Simulation summary

Compound, Symmetry, Method, Remark, Heat of formation [eV atom⁻¹]
tetragonal GaVO4, "I-4, no. 82", r2SCAN, -, -2.30
cubic Hf4BN3, "Pm-3m, no. 221", optB88-vdW, doubtful: it includes the strain energy of another functional's geometry, -1.86
rhombohedral Ni2Cu3, "R-3m, no. 166", MACE-MPA-0 (machine-learned potential), -, 0.01
orthorhombic TiVW2N2, "Imm2, no. 44", PBEsol, -, -0.77
orthorhombic SrAg2SiTe4, "I222, no. 23", optB88-vdW, -, -0.50
tetragonal AuZn2Ga, "P4/mmm, no. 123", HSE06, -, -0.13
rhombohedral Mg2NBr, "R-3m, no. 166", PBEsol, -, -1.11
SrMgAg2Si2, P-3m1, HSE06, -, -0.18
cubic Pb2AlNbO6, "Fm-3m, no. 225", LAK, -, -2.43
hexagonal CsAcO2, "P6_3/mmc, no. 194", r2SCAN, -, -2.74
Be2TeO, Cm, r2SCAN, -, -1.41
BaCa3Se4, Cmmm, r2SCAN, -, -2.29
triclinic AgZn3InTe5, "P1, no. 1", LDA, doubtful: it includes the strain energy of another functional's geometry, -0.30
Mo2SiGe3, Cm, PET-OMAD-S (machine-learned potential), -, -0.32
orthorhombic MgSnPAs, "I2_12_12_1, no. 24", LDA, doubtful: it includes the strain energy of another functional's geometry, -0.29
rhombohedral NaAlSe2, "R-3m, no. 166", PBEsol+D3, -, -1.14
hexagonal ordered Ti0.5Zr0.5B2, "P6/mmm, no. 191", HSE06, doubtful: it includes the strain energy of another functional's geometry, -1.11
orthorhombic TaTiPd4Zn2, "Cmmm, no. 65", PET-OMat-S (machine-learned potential), -, -0.48
CuAlBi, P63mc, vdW-DF3-opt2, -, 0.13
monoclinic CdHg2BeS4, "Cm, no. 8", HSE06, -, -0.55
NbRhCo4, F-43m, r2SCAN, -, -0.17
tetragonal Cs2Na2SeTe, "P4mm, no. 99", LDA, -, -1.23
tetragonal Y2RhNi, "P4/mmm, no. 123", HSE06, -, -0.71
monoclinic MgZn3SeTe2S, "Pm, no. 6", PET-OMat-S (machine-learned potential), -, -0.66
LuZrTi4Co6, I4/mmm, LDA, doubtful: it includes the strain energy of another functional's geometry, -0.34
monoclinic Cd4Hg2S3TeSe2, "Cm, no. 8", PET-OMAD-S (machine-learned potential), -, -0.41
Co2AlSi2, P-3m1, HSE06, -, -0.36
Pd2InSn, P4/mmm, r2SCAN, -, -0.45
monoclinic Y6Ge3Se2S, "C2/m, no. 12", SOGGA, -, -1.47
orthorhombic TiPd2, "Immm, no. 71", PET-OMAD-S (machine-learned potential), doubtful: it relaxed to a cell whose proportions differ from the given one's by over 8%, -0.66
monoclinic ordered PtTe0.25S0.75, "Pm, no. 6", r2SCAN, doubtful: it includes the strain energy of another functional's geometry, -0.19
hexagonal CaPd2Ga3, "P6/mmm, no. 191", BLYP, -, -0.58